Simulation summary

| Compound | Symmetry | System | Theory | Remark | Result |
|---|---|---|---|---|---|
| complex of MoH(O)Cl2 with Al(CH3)2Cl formed when MoOCl3 and AlH(CH3)2 exchange ligands in the gas phase | - | doublet | ωB97X-D3(BJ) | - | distance between the Mo and Cl atoms whose bond is broken in the reaction 2.48 Å; molybdenum-chlorine bond order from Mayer analysis for the bond that the reaction breaks 0.59; distance between the Al and H atoms whose bond is broken in the reaction 4.46 Å; aluminum-hydrogen bond order from Mayer analysis for the bond that the reaction breaks 0.00; distance between the Mo and H atoms that become bonded in the reaction 1.68 Å; bond order (Mayer) of the Mo–H bond formed on going from reactants to products 0.93 |
| gas-phase dissociative ionization e⁻ + CoCl2(py) → CoCl(py)⁺ + Cl + 2 e⁻ | - | py: pyridine | PBE0-D3(BJ)//ωB97X-D3(BJ) | not checked against measurements | thermochemical threshold Eth(0 K) 10.57 eV |
| (Ca, Hf)-codoped w-GaN with Ca on 16.7% and Hf on 16.7% of cation sites | - | (0001) film at 0% biaxial strain, one quasi-random Ga32Ca8Hf8N48 cell | DFT-PBEsol | the same calculation in r2SCAN+rVV10 missed its lab check | ε∞,⊥ 6.33; ε∞,∥ 6.49 |
| h-BN | P63/mmc | P on N's site | DD-RSH-CAM | - | ZPL position for electron capture by a center of charge +1 5.61 eV; structural relaxation energy after a defect of charge +1 captures an electron 0.50 eV; ⟨ħω⟩ (e⁻ capture, initial q = +1) 113 meV; classical barrier for nonradiative electron capture in the +1 charge state 13.06 eV; peak emission energy Eem for electron capture at charge +1 (if radiative) 5.11 eV; 300 K emission peak width (FWHM) for capture of a CBM electron by the +1 charge state 0.57 eV |
| reaction SiH(SiH3)2-SiH3 + HF2⁻ (Si-Si cleavage, aqueous, Si cluster model) | - | 3 further explicit waters, etchant at 1 mol/L, associative path | ωB97M-V/C-PCM//B3LYP-D4 | this method missed its lab check | G_rel of the reactant complex (RC) at 25 °C, with the infinitely separated reactants set to zero 37.0 kJ mol⁻¹; G_rel of the 1st TS (Si–F formation with 2-fold H transfer, 25 °C, separated reactants as reference) 73.0 kJ mol⁻¹; G_rel of the intermediate (adduct, 25 °C, separated reactants as reference) 67.3 kJ mol⁻¹; relative Gibbs free energy of transition state 2 at 25 °C (Si–Si bond cleavage and H transfer, separated reactants taken as zero) 113.9 kJ mol⁻¹; free energy of the product complex with respect to the isolated reactants at 25 °C -45.7 kJ mol⁻¹ |
| t-phase Hf0.5Zr0.5O2 (P42/nmc) with 3.12% Mg (cation-site basis) and 1.56% compensating O vacancies (O-site basis) | - | clamped to the polar phase's (111) plane at 0% biaxial strain, in its own lowest orientation, one quasi-random Zr16Hf15MgO63 cell | r2SCAN+rVV10 | - | Born effective charge Z* of Mg (average) 2.29 e; Born effective charge Z* of Hf (average) 5.26 e; Born effective charge Z* of Zr (average) 5.38 e; Born effective charge Z* of O (average) -2.65 e |
| gas-phase dissociation GeMe3(OCH2CF3)⁺ → GeMe3 + OCH2CF3⁺ (rearranged) | - | - | ωB97M-V//ωB97X-D3(BJ) | not checked against measurements | ΔE_diss(0 K) 2.71 eV |
| AlH3(NMe3) adsorbed on bare CoSi2(111), ending in a Si-Co-Si trilayer | - | coverage 0.91 per nm², reacted: split into AlC3H11N (on Co and Si) and H (on Co), 1 Al-H bond opened | rev-vdW-DF2 | not checked against measurements; other products may be lower | energy change on reactive adsorption of the gas-phase molecule (negative if exothermic) -2.41 eV |
| gas-phase reaction Al(CH3O)(CH3)2 → AlH(CH3)2 + HCHO | - | - | CCSD(T)//PBE0-D3(BJ) | the same calculation in ωB97M-V missed its lab check on main-group barriers; the saddle lies below the separated products | activation enthalpy ΔH‡ at 298 K, one step 191.4 kJ mol⁻¹ |
| amorphous InGaZnO_x (In/Ga/Zn molar ratio 3/1/1) | - | O atom (neighbours Zn at 1.93 Å (which has 4 O), Zn at 1.94 Å (4 O), Zn at 1.96 Å (4 O), In at 2.09 Å (5 O); 2.98 Å from the defect) at an O vacancy (charge +2; the missing O was bonded to 2 In and 2 Zn; nearest metals Zn at 2.2 Å, Zn at 2.7 Å, In at 2.9 Å, Ga at 3.1 Å and Ga at 3.1 Å) | r2SCAN with half a core hole | such values missed their lab check; a learned potential made the glass | defect-induced shift of the same atom's O K-edge onset -0.28 eV; centre-of-gravity shift of the O K-edge absorption spectrum with respect to the same atom in the defect-free cell 0.12 eV |
| amorphous In-Ga oxide (In:Ga = 1:1) | - | O atom (neighbours In at 2.11 Å (which has 4 O), In at 2.11 Å (6 O), In at 2.12 Å (6 O); 2.83 Å from the defect) at an O vacancy holding one H (charge -1; as H on metal; the missing O was bonded to 2 In and 1 Ga; nearest metals In at 1.8 Å, In at 2.1 Å, Ga at 2.1 Å, In at 3.7 Å and Ga at 3.7 Å) | r2SCAN ΔSCF | not checked against measurements; a learned potential made the glass; metals trap two of the electrons, and in HSE06 such forms are almost never as stable as charge +1; without the cell's charged background, about 0.2 eV higher per unit of positive charge | O 1s core-level binding energy shift relative to the O average in the defect-free film -0.91 eV |
| gas-phase reaction SiMe3(O2CH) → SiMe3 + O2CH | - | - | r2SCAN-D4//PBE0-D3(BJ) | not checked against measurements | reaction enthalpy for bond cleavage at 298 K 468.4 kJ mol⁻¹ |
| bare (110) face of tungsten | - | reaction Mo(NtBu)2(NMe2)2 → Mo(NtBu)(NMe2)2* + NtBu* (Mo(NtBu)2(NMe2)2 = bis(tert-butylimido)bis(dimethylamido)molybdenum) at a full inhibitor layer of butylphosphonic acid (bound by BuPO3H2 → PC4H10O3* + ½ H2; 5.4 per nm²), 1.48 nm² cell, gas at 10 Pa | transition-state theory on optB88-vdW//r2SCAN+rVV10 | not checked against measurements; a structure isn't fully relaxed; a surface atom is drawn up, over an unknown barrier; from a constrained structure, not a true saddle; its electronic state is in doubt; the inhibitors move aside, over an unknown barrier; the top may be a constrained point on the way into the layer; with estimated vibrations | base-10 logarithm of the unimolecular rate constant from the adsorbed state in s⁻¹ at 250 °C -94.4 |
| gas-phase dissociative ionization e⁻ + TiCp(OH)3 → TiCp(OH)2 + OH⁺ + 2 e⁻ | - | - | r2SCAN-D4//ωB97X-D3(BJ) | not checked against measurements | thermochemical threshold Eth(0 K) 17.16 eV |
| Ba-doped Sr2TiO4 (Ruddlesden-Popper phase, 2 Sr replaced per 4 formula units) | - | lowest arrangement found, stress-free, space group Pmma | HSE06 on r2SCAN+rVV10 geometries | not checked against measurements | calculated bandgap 3.48 eV |
| amorphous Al2O3 | - | reaction Al-O + HF → Al-F + H-O of one molecule with one Al-O bond, at one 1.85 Å bond picked for a low transition state, with the attacked Al bonded to 5 O, and the leaving O to 3 Al at angles of 92° and 145° to the bond, in the product | r2SCAN+rVV10 | a learned potential made the glass; the attacked bond doesn't fully break | r(Al_attacked–O_leaving) 2.20 Å; distance from the molecule-derived F to the attacked Al site 1.87 Å; F(molecule)–H(transferred) distance 1.47 Å; d(O_leaving–H_transferred) 1.01 Å |